First-principles data

crystal	theory	remark	result
tetragonal CaMoO4(101)/CaFe2O4-type SrIn2O4(001) interface	r2SCAN+rVV10	-	separation work 0.97 J m⁻²; closest atomic contact across the interface 2.13 angstrom; interfacial dipole -0.84 eV
body-centered tetragonal In(101)/corundum-type Mg4Nb2O9(0001) interface	r2SCAN+rVV10	this method failed a lab check: work of separation	separation work 0.61 J m⁻²
P63/mmc Nd(0001) on R-3m RbTmO2(0001)	r2SCAN+rVV10	this method failed a lab check: work of separation	separation work 0.22 J m⁻²
Im-3m Nb(110) on Fm-3m HoAs(100)	r2SCAN+rVV10	-	separation work 2.27 J m⁻²; closest atomic contact across the interface 2.67 angstrom; work function of the film minus that of the substrate 0.70 eV
rhombohedral Bi4Se3(0001)/monoclinic TaTe2(20-1) interface	r2SCAN+rVV10	-	separation work 0.37 J m⁻²; closest atomic contact across the interface 3.49 angstrom; work function of the film minus that of the substrate -0.72 eV
orthorhombic PdSi(011)/cubic TbHg(110) interface	r2SCAN+rVV10	-	separation work 2.47 J m⁻²; closest atomic contact across the interface 2.63 angstrom; work function of the film minus that of the substrate 1.17 eV
orthorhombic TiGe2(010)/cubic TmMg(100) interface	r2SCAN+rVV10	-	separation work 3.00 J m⁻²; closest atomic contact across the interface 2.69 angstrom; work function of the film minus that of the substrate 1.58 eV
tetragonal BiOF(001)/orthorhombic GeAsSe(001) interface	r2SCAN+rVV10	-	separation work 0.32 J m⁻²; closest atomic contact across the interface 3.39 angstrom; interfacial dipole 0.26 eV
MAX-phase Ti2AlN(0001)/fcc Co(111) interface	r2SCAN+rVV10	-	separation work 5.51 J m⁻²; closest atomic contact across the interface 2.40 angstrom; work function of the film minus that of the substrate -0.24 eV
tetragonal Hf2Ge(112)/monoclinic TiS3(10-1) interface	r2SCAN+rVV10	this method failed a lab check: work of separation	separation work 3.29 J m⁻²
orthorhombic BiVO4(010)/orthorhombic Si2N2O(110) interface	r2SCAN+rVV10	-	separation work 2.23 J m⁻²; closest atomic contact across the interface 1.65 angstrom; interfacial dipole -0.02 eV
P-4m2 AlInP2(100) [zincblende (110)] on Fm-3m K2PtCl6(110)	r2SCAN+rVV10	-	separation work 0.58 J m⁻²; closest atomic contact across the interface 2.11 angstrom; interfacial dipole -0.51 eV
Hf-ended HfB2(0001)/NiAl(110) interface	r2SCAN+rVV10	-	ideal work of separation (W_sep) 4.21 J m⁻²; adhesion work (no more than twice the surface energy of the metal) 4.00 J m⁻²; contact angle θ 0 degrees; interface distance d_int 2.36 angstrom
rock-salt ErAs(100)/tetragonal Ti5Si4(001) interface	r2SCAN+rVV10	-	separation work 1.71 J m⁻²; closest atomic contact across the interface 2.51 angstrom; work function of the film minus that of the substrate 0.54 eV
tetragonal Sr4As2O(001)/anti-bixbyite Mg3P2(110) interface	r2SCAN+rVV10	-	separation work 0.82 J m⁻²; closest atomic contact across the interface 2.57 angstrom; interfacial dipole -0.93 eV
C49-type TiSi2(001)/CoAl(110) interface	r2SCAN+rVV10	-	ideal work of separation (W_sep) 3.35 J m⁻²; adhesion work (no more than twice the surface energy of the metal) 3.35 J m⁻²; contact angle θ 75 degrees; interface distance d_int 1.64 angstrom
hexagonal MgTe(10-10)/cubic SrO(100) interface	r2SCAN+rVV10	-	separation work 0.72 J m⁻²; closest atomic contact across the interface 1.98 angstrom; interfacial dipole 3.00 eV
monoclinic PbTi3O7(100)/monoclinic Bi2In4S9(001) interface	r2SCAN+rVV10	-	separation work 0.89 J m⁻²; closest atomic contact across the interface 2.18 angstrom; interfacial dipole -1.23 eV
P63/mmc ZrNi3(10-11) on F-43m BAs(110)	r2SCAN+rVV10	this method failed a lab check: work of separation	separation work 3.57 J m⁻²
Zr-ended SrZrO3(101)/Ni(001) interface	r2SCAN+rVV10	this method failed a lab check: a work of adhesion's change between two substrates	ideal work of separation (W_sep) 1.64 J m⁻²; adhesion work (no more than twice the surface energy of the metal) 1.64 J m⁻²; contact angle θ 116 degrees
monoclinic Ta2O5(100)/orthorhombic FeSe2(010) interface	r2SCAN+rVV10	-	separation work 0.82 J m⁻²; closest atomic contact across the interface 2.26 angstrom; interfacial dipole 0.33 eV
TiSi(210)/Tl(0001) interface	r2SCAN+rVV10	-	ideal work of separation (W_sep) 1.17 J m⁻²; adhesion work (no more than twice the surface energy of the metal) 0.94 J m⁻²; contact angle θ 0 degrees; interface distance d_int 2.36 angstrom
tetragonal Ga2AsP(100) [zincblende (110)]/P-AuBr(001) interface	r2SCAN+rVV10	-	separation work 0.19 J m⁻²; closest atomic contact across the interface 3.28 angstrom; interfacial dipole 0.05 eV
cubic TaN(100)/cubic V3Sb(100) interface	r2SCAN+rVV10	-	separation work 2.99 J m⁻²; closest atomic contact across the interface 1.95 angstrom; work function of the film minus that of the substrate -0.35 eV
tetragonal Hf3Ge(100)/monoclinic Lu2WO6(100) interface	r2SCAN+rVV10	this method failed a lab check: work of separation	separation work 3.20 J m⁻²
tetragonal CdSiAs2(110)/tetragonal ZnCN2(100) interface	r2SCAN+rVV10	-	separation work 0.63 J m⁻²; closest atomic contact across the interface 1.73 angstrom; interfacial dipole 0.06 eV
Fm-3m Co2FeSi(110) on P-43m Cu3VS4(110)	r2SCAN+rVV10	this method failed a lab check: work of separation	separation work 1.47 J m⁻²
Im-3m Mo(110) on P63/mmc InSe(0001)	r2SCAN+rVV10	this method failed a lab check: work of separation	separation work 1.58 J m⁻²
rhombohedral HgIn(01-12)/α-AlAsO4(01-12) interface	r2SCAN+rVV10	this method failed a lab check: work of separation	separation work 1.00 J m⁻²
C-ended W2C(110)/K(110) interface	r2SCAN+rVV10	-	ideal work of separation (W_sep) 1.28 J m⁻²; adhesion work (no more than twice the surface energy of the metal) 0.26 J m⁻²; contact angle θ 0 degrees; interface distance d_int 1.90 angstrom
Im-3m Fe(110) on Cmce LaOS(111)	r2SCAN+rVV10	this method failed a lab check: work of separation	separation work 1.64 J m⁻²
Fm-3m LiH(100) on P63/mmc Al5C3N(0001)	r2SCAN+rVV10	-	separation work 0.80 J m⁻²; closest atomic contact across the interface 2.00 angstrom; interfacial dipole -0.80 eV